| formula | space group | functional | remark | result |
|---|---|---|---|---|
| orthorhombic KTl4Cl5 | Immm, #71 | r2SCAN+rVV10 shifted to the HSE06 gap | - | direct absorption onset at α = 1 μm⁻¹ 3.43 eV; calculated E_onset − Eg 0.05 eV; direct absorption onset at α = 10 μm⁻¹ 4.09 eV; coefficient of direct absorption for 589 nm light 0.00 per μm; ideal solar cell efficiency for a 0.5 μm thick absorber with direct absorption only 1.5 % |
| La3In3Al | C2/m | r²SCAN | metallic, and in good metals electrons carry most of the heat | Pugh ratio (K/G) 1.94; compressional wave velocity 3.81 km s⁻¹; transverse elastic wave velocity vt 2.11 km s⁻¹; average speed of sound 2.35 km s⁻¹; Debye temperature (ΘD) 225 K; theoretical minimum κL 0.46 W/m-K |